{"compound": "β-Si3N4", "system": "H–vacancy complex (H_i–V_N), charge -3, spin 1/2, on the N site with 3 Si at a mean 1.74 Å, about Cs symmetry, nucleus: N with 3 Si at 1.71 to 1.83 Å, 3.63 Å from the atom with the most spin, mean of 2 alike", "method": "r²SCAN on HSE06 geometries", "remark": "in a test radical the isotropic part was over 25% off the all-electron value", "¹⁴N isotropic hyperfine coupling constant [MHz]": 35.1, "¹⁴N anisotropic hyperfine constant b (A∥ = a + 2b) [MHz]": 1.33}